First-principles data

* diamond cubic Si in Fd-3m, Al on Si's site next to Pt on Si's site, charge 0, spin 1/2, about C1 symmetry, nucleus: Si with 4 Si at 2.35 to 2.36 Å, 3.78 Å from the atom with the most spin: HSE06 (remark: the isotropic part lacks core polarization) ²⁹Si principal hyperfine coupling constant (smallest in magnitude) -12.4 MHz, ²⁹Si A-tensor principal component of second-largest magnitude -12.8 MHz, ²⁹Si principal hyperfine coupling constant of largest magnitude -23.2 MHz
* 4H-SiC in P63mc, F on C's site next to a vacancy of C, 4H polytype, charge +2, spin 1/2, on the quasi-cubic site of C and the quasi-cubic site of C, about C1 symmetry, nucleus: Si with 3 C at 1.87 to 1.90 Å and 1 Si at 2.65 Å, with the most spin: HSE06 (remark: the isotropic part lacks core polarization) ²⁹Si principal hyperfine coupling constant (smallest in magnitude) -212 MHz, ²⁹Si A-tensor principal component of second-largest magnitude -215 MHz, ²⁹Si principal hyperfine coupling constant of largest magnitude -316 MHz